transition-state theory on r2SCAN+rVV10 gives dicarbonyl(cyclopentadienyl)cobalt adsorbed on a full inhibitor layer of (dimethylamino)trimethylsilane (bound by SiMe3(NMe2) + H* → SiC3H9* + C2H7N; 2.8 per nm²), less one molecule per cell, on amorphous SiO2 with 4.1 OH per nm² (1.45 nm² cell) (remark: not checked against measurements; one patch of a glass that a learned potential made; the slab has a lower form; with estimated vibrations) a molecular desorption activation energy from the local Arrhenius slope at 250 °C of 0.53 eV, a log10 of the pre-exponential factor for molecular desorption in s⁻¹ at 250 °C of 17.2, a log10(k_des/s⁻¹) for molecular desorption at 150 °C of 10.9, a log10(k_des/s⁻¹) for molecular desorption at 250 °C of 12.1 and a log10(k_des/s⁻¹) for molecular desorption at 350 °C of 12.9. transition-state theory on r2SCAN+rVV10 gives bis(ethylbenzene)molybdenum adsorbed on OH-terminated amorphous HfO2 (6.7 OH nm⁻²) (1.19 nm² cell) (remark: not checked against measurements; crowded by its periodic images; one patch of a glass that a learned potential made) a molecular desorption activation energy from the local Arrhenius slope at 250 °C of 1.28 eV, a log10 of the pre-exponential factor for molecular desorption in s⁻¹ at 250 °C of 17.8, a log10(k_des/s⁻¹) for molecular desorption at 150 °C of 2.6, a log10(k_des/s⁻¹) for molecular desorption at 250 °C of 5.5, a log10(k_des/s⁻¹) for molecular desorption at 350 °C of 7.5 and a log10(k_des/s⁻¹) for molecular desorption at 450 °C of 8.9.